Simulation summary

Q: What does PBE0-D3(BJ)//ωB97X-D3(BJ) give for the gas-phase dissociative ionization e⁻ + CF3NO → CF3N + O⁺ + 2 e⁻ (parent molecule: trifluoronitrosomethane)?
A: The reaction threshold energy from thermochemistry at 0 K is 18.69 eV.

Task: estimate the B2GP-PLYP-D3(BJ)//ωB97X-D3(BJ) result for the gas-phase dissociative ionization e⁻ + BCl2(acac) → BCl(acac)⁺ + Cl + 2 e⁻ (acac: acetylacetonato) (remark: not checked against measurements).
Answer: reaction threshold energy from thermochemistry at 0 K 9.41 eV